Simulation summary

Formula, Symmetry, System, Theory, Result
Ba3Fe2Sc2Ge2O5, I4/mmm, -, r²SCAN, formation energy per atom -2.31 eV per atom
vanadium(III) oxyfluoride (VOF), P41212, transition: Curie, "r2SCAN+U fit to orders, Monte Carlo", TC from Jij fitted to energies of spin configurations 162 K
InTaN, P3m1, -, r²SCAN, formation energy per atom -0.55 eV per atom
FeWO4Cl, P4/nmm, -, "r2SCAN+U+rVV10, by a search for non-collinear orders", total magnetization from a noncollinear calculation 0.00 μB per formula unit